monoclinic HfO2 (space group P21/c), interstitial H next to interstitial O, net spin 0 μB at charge +1 and 1 μB at charge 0, in a metastable form at charge 0; r²SCAN (remark: one charge is never the lowest (negative U); such values missed their lab check); effective phonon energy at charge +1, +1/0 configuration coordinate 42 meV; effective phonon energy at charge 0, +1/0 configuration coordinate 30 meV
isolated Ta adatom at a close-packed step edge of V(110); transition-state theory on RPBE with PBEsol's prefactor (remark: the same calculation in r2SCAN+rVV10 missed its lab check on barriers; the adatom is metastable, as it's lower once it enters or rearranges the surface; the prefactor is assumed, and may be tenfold off); frequency per pathway of exchange descent at the step edge at 25 °C 2.6e+10 s⁻¹; frequency per pathway of exchange descent at the step edge at 100 °C 5.7e+10 s⁻¹
HF-loaded (6.1 per nm²) GaN(10-10) with one F bound to each top Ga and one H bound to each top N, surface area of 0.99 nm² per cell; r2SCAN+rVV10 (remark: a rebuilt layer, which a real surface needn't reach); average Bader charge before modification on lifted surface Ga bonded to 3 added F 1.80 e; mean Bader charge after the modification, lifted surface Ga bonded to 3 F of the added atoms 2.15 e
cubic diamond (carbon), nearest-neighbor Al_C–S_C pair, charge -1, atom: S with 3 C at 1.72 to 1.75 Å and 1 Al at 1.99 Å, part of the defect; r2SCAN ΔSCF (remark: such values missed their lab check, which had only other elements; one k-point can split like atoms by about 0.3 eV); ΔE_B(S 2p) relative to S_C (q = +2) -7.44 eV; initial-state component of the S 2p XPS chemical shift, referenced to sulfur substituting for carbon in the +2 charge state -7.44 eV; final-state contribution to the S 2p core-level shift relative to S on the C site in charge state +2 0.00 eV